Computed values

- Pd5Au2Cu [I4/mmm], +1.5% uniaxial strain along [100]: DFT-PBEsol volume 14.9 Å³/atom